harmonic transition-state theory on rev-vdW-DF2 run on reaction Ru(acac)2(CO)2* → Ru(acac)(CO)2* + acac* on Ru(10-15) precovered with 10.6 B per nm², 1.69 nm² cell, acac: acetylacetonate (remark: this method missed its lab check on clean surfaces' barriers; the barrier may be too high, as the path starts above the reactants' lowest state; the surface itself rearranges; the search may have missed a lower arrangement of the layer; DFT didn't follow the whole path; may be too fast, as any rise to the separated fragments isn't counted) finished: log10 of the reactive uptake coefficient per gas-surface collision at T = 300 °C = 0.0